Calculated properties

SrGe<sub>2</sub>O<sub>5</sub> (Cmce) was studied in DFT-r2SCAN, where its u<sub>rms</sub>(Sr) along a at 298 K equals 0.079 Å, its r.m.s. amplitude of vibration of strontium parallel to the b axis at 298 K equals 0.085 Å, its square root of the c-axis mean-square displacement (MSD) of Sr at 298 K equals 0.107 Å, its u<sub>rms</sub>(Ge) along a at 298 K equals 0.058 Å, its r.m.s. amplitude of vibration of germanium parallel to the b axis at 298 K equals 0.059 Å and its square root of the c-axis mean-square displacement (MSD) of Ge at 298 K equals 0.067 Å.

orthorhombic lead magnesium tungstate was studied in DFT-r2SCAN, where its u<sub>rms</sub>(W) along a at 298 K equals 0.066 Å, its r.m.s. amplitude of vibration of tungsten parallel to the b axis at 298 K equals 0.063 Å, its square root of the c-axis mean-square displacement (MSD) of W at 298 K equals 0.066 Å, its u<sub>rms</sub>(O) along a at 298 K equals 0.095 Å, its r.m.s. amplitude of vibration of oxygen parallel to the b axis at 298 K equals 0.098 Å and its square root of the c-axis mean-square displacement (MSD) of O at 298 K equals 0.094 Å.

Within DFT-r2SCAN, Y2GeO5 (C2/c) is found to have a u<sub>rms</sub>(O) along a at 298 K of 0.096 Å, a r.m.s. amplitude of vibration of oxygen parallel to the b axis at 298 K of 0.095 Å and a square root of the c-axis mean-square displacement (MSD) of O at 298 K of 0.100 Å.

Within DFT-r2SCAN, the titanium ruthenium oxide TiRu<sub>3</sub>O<sub>8</sub> (Immm) is found to have a u<sub>rms</sub>(O) along a at 298 K of 0.063 Å, a r.m.s. amplitude of vibration of oxygen parallel to the b axis at 298 K of 0.072 Å and a square root of the c-axis mean-square displacement (MSD) of O at 298 K of 0.072 Å.

Within DFT-r2SCAN, the gadolinium osmium oxide Gd<sub>6</sub>OsO<sub>12</sub> (R-3) is found to have a square root of the c-axis mean-square displacement (MSD) of Gd at 298 K of 0.066 Å, a √⟨u_⊥c²⟩ of Gd at 298 K of 0.069 Å, a square root of the c-axis mean-square displacement (MSD) of Os at 298 K of 0.054 Å, a √⟨u_⊥c²⟩ of Os at 298 K of 0.057 Å, a square root of the c-axis mean-square displacement (MSD) of O at 298 K of 0.079 Å and a √⟨u_⊥c²⟩ of O at 298 K of 0.083 Å.

Within r2SCAN+rVV10, InTeBr (P21/c) is found to have a u<sub>rms</sub>(Br) along a at 298 K of 0.194 Å, a r.m.s. amplitude of vibration of bromine parallel to the b axis at 298 K of 0.169 Å and a square root of the c-axis mean-square displacement (MSD) of Br at 298 K of 0.215 Å.

Within DFT-r2SCAN, orthorhombic perovskite SrNbO<sub>3</sub> is found to have a u<sub>rms</sub>(Sr) along a at 298 K of 0.096 Å, a r.m.s. amplitude of vibration of strontium parallel to the b axis at 298 K of 0.089 Å, a square root of the c-axis mean-square displacement (MSD) of Sr at 298 K of 0.093 Å, a u<sub>rms</sub>(Nb) along a at 298 K of 0.052 Å, a r.m.s. amplitude of vibration of niobium parallel to the b axis at 298 K of 0.052 Å and a square root of the c-axis mean-square displacement (MSD) of Nb at 298 K of 0.052 Å.

Within r2SCAN+U, Ni<sub>2</sub>MnGeO<sub>6</sub> (R3) is found to have a square root of the c-axis mean-square displacement (MSD) of Ni at 298 K of 0.061 Å, a √⟨u_⊥c²⟩ of Ni at 298 K of 0.058 Å, a square root of the c-axis mean-square displacement (MSD) of Mn at 298 K of 0.052 Å, a √⟨u_⊥c²⟩ of Mn at 298 K of 0.050 Å, a square root of the c-axis mean-square displacement (MSD) of Ge at 298 K of 0.055 Å and a √⟨u_⊥c²⟩ of Ge at 298 K of 0.053 Å.

Within DFT-r2SCAN, CaNiGe (P4/nmm) is found to have a square root of the c-axis mean-square displacement (MSD) of Ca at 298 K of 0.093 Å, a √⟨u_⊥c²⟩ of Ca at 298 K of 0.094 Å, a square root of the c-axis mean-square displacement (MSD) of Ni at 298 K of 0.099 Å, a √⟨u_⊥c²⟩ of Ni at 298 K of 0.115 Å, a square root of the c-axis mean-square displacement (MSD) of Ge at 298 K of 0.104 Å and a √⟨u_⊥c²⟩ of Ge at 298 K of 0.090 Å.

Within DFT-r2SCAN, zirconium germanate (I4<sub>1</sub>/amd) is found to have a square root of the c-axis mean-square displacement (MSD) of Zr at 298 K of 0.054 Å, a √⟨u_⊥c²⟩ of Zr at 298 K of 0.056 Å, a square root of the c-axis mean-square displacement (MSD) of Ge at 298 K of 0.047 Å, a √⟨u_⊥c²⟩ of Ge at 298 K of 0.061 Å, a square root of the c-axis mean-square displacement (MSD) of O at 298 K of 0.068 Å and a √⟨u_⊥c²⟩ of O at 298 K of 0.087 Å.

intermetallic YNi<sub>2</sub>Al<sub>3</sub> (P6/mmm) was studied in DFT-r2SCAN, where its square root of the c-axis mean-square displacement (MSD) of Y at 298 K equals 0.085 Å, its √⟨u_⊥c²⟩ of Y at 298 K equals 0.070 Å, its square root of the c-axis mean-square displacement (MSD) of Ni at 298 K equals 0.069 Å, its √⟨u_⊥c²⟩ of Ni at 298 K equals 0.076 Å, its square root of the c-axis mean-square displacement (MSD) of Al at 298 K equals 0.070 Å and its √⟨u_⊥c²⟩ of Al at 298 K equals 0.077 Å.

the strontium calcium titanium sulfide Sr<sub>3</sub>Ca<sub>3</sub>TiS<sub>8</sub> (R-3m) was studied in r2SCAN+rVV10, where its square root of the c-axis mean-square displacement (MSD) of Sr at 298 K equals 0.086 Å, its √⟨u_⊥c²⟩ of Sr at 298 K equals 0.096 Å, its square root of the c-axis mean-square displacement (MSD) of Ca at 298 K equals 0.097 Å, its √⟨u_⊥c²⟩ of Ca at 298 K equals 0.092 Å, its square root of the c-axis mean-square displacement (MSD) of Ti at 298 K equals 0.092 Å and its √⟨u_⊥c²⟩ of Ti at 298 K equals 0.094 Å.

SrMnOSe (P2<sub>1</sub>/m) was studied in DFT-r2SCAN, where its u<sub>rms</sub>(O) along a at 298 K equals 0.116 Å, its r.m.s. amplitude of vibration of oxygen parallel to the b axis at 298 K equals 0.111 Å, its square root of the c-axis mean-square displacement (MSD) of O at 298 K equals 0.113 Å, its u<sub>rms</sub>(Se) along a at 298 K equals 0.115 Å, its r.m.s. amplitude of vibration of selenium parallel to the b axis at 298 K equals 0.106 Å and its square root of the c-axis mean-square displacement (MSD) of Se at 298 K equals 0.111 Å.

Sr<sub>2</sub>Cu(PO<sub>4</sub>)<sub>2</sub> (C2/m) was studied in DFT-r2SCAN, where its u<sub>rms</sub>(P) along a at 298 K equals 0.075 Å, its r.m.s. amplitude of vibration of phosphorus parallel to the b axis at 298 K equals 0.079 Å, its square root of the c-axis mean-square displacement (MSD) of P at 298 K equals 0.083 Å, its u<sub>rms</sub>(O) along a at 298 K equals 0.093 Å, its r.m.s. amplitude of vibration of oxygen parallel to the b axis at 298 K equals 0.109 Å and its square root of the c-axis mean-square displacement (MSD) of O at 298 K equals 0.109 Å.

Within DFT-r2SCAN, reidite-type hafnium silicate is found to have a square root of the c-axis mean-square displacement (MSD) of Hf at 298 K of 0.049 Å, a √⟨u_⊥c²⟩ of Hf at 298 K of 0.050 Å, a square root of the c-axis mean-square displacement (MSD) of Si at 298 K of 0.057 Å, a √⟨u_⊥c²⟩ of Si at 298 K of 0.049 Å, a square root of the c-axis mean-square displacement (MSD) of O at 298 K of 0.065 Å and a √⟨u_⊥c²⟩ of O at 298 K of 0.063 Å.

Cu2ScCrO4 (P-3m1) was studied in r2SCAN+U, where its square root of the c-axis mean-square displacement (MSD) of Cu at 298 K equals 0.062 Å, its √⟨u_⊥c²⟩ of Cu at 298 K equals 0.129 Å, its square root of the c-axis mean-square displacement (MSD) of Sc at 298 K equals 0.098 Å, its √⟨u_⊥c²⟩ of Sc at 298 K equals 0.060 Å, its square root of the c-axis mean-square displacement (MSD) of Cr at 298 K equals 0.064 Å and its √⟨u_⊥c²⟩ of Cr at 298 K equals 0.059 Å.